Formula & Symmetry & Theory & Result & experiment \\
\hline
KTlAl2O4 & R-3, No. 148 & r²SCAN & calculated least direct gap 3.77 eV & - \\
Cs2O & Fm-3m & AFQMC on cohesion (with the RPA's size correction) & cohesive energy by AFQMC 2.52 eV per atom; share of the cohesive energy that comes from correlation 71 % & Cs2O (R-3m): cohesive energy = 2.47 eV per atom (atomization enthalpy at 298 K, from measured heats, thermochemical cycle) \\